DFT results

EAM (force field) predicts that Pt3Cu5 (space group P2/m) has a bulk modulus of 166 GPa.

SevenNet-l3i5 (machine-learned potential) predicts that In3AlO6 (space group R3) (-1.6% strain applied along the [0001] axis) has an energy relative to the unstrained cell of 1.740 meV/atom and a uniaxial stress, positive in tension of -2.902 GPa.